Computed values

* C$_{7}$H$_{11}$NO$_{4}$ (P2$_{1}$, monoclinic), 2 GPa: r2SCAN+D3(BJ) maximum distance from N to its first-shell neighbors 1.464 angstrom, volume change -8.221 %
* C$_{3}$H$_{5}$N$_{9}$ (P$\bar{1}$, triclinic), (001)-plane biaxial strain: -1%: HSE06+D3 maximum distance from N to its first-shell neighbors 1.438 angstrom, strain component in the direction normal to (001) 0.948 %
* MgScNO (Pbcm, orthorhombic), 1.5 GPa: HSE06 maximum distance from N to its first-shell neighbors 2.190 angstrom, volume change -0.973 %
* N (Immm, orthorhombic), 4.5 GPa: HSE06+D3 maximum distance from N to its first-shell neighbors 1.101 angstrom, volume change -31.51 %